Calculated properties

Formula & Symmetry & Case & Method & Result \\
\hline
Y2FeC & Immm & - & PBEsol+DMFT & largest lasting moment of a d shell in the paramagnet 0.692 μB; largest instantaneous moment of a d shell 1.881 μB; mass enhancement of the quasiparticles 1.638 \\
NiPt2 & Immm & spin-paired calculation & DFT-PBEsol & density of states within about 0.4 eV of the Fermi level 1.775 states/eV per atom; energy relative to the ferromagnetic start 21.04 meV per Ni atom \\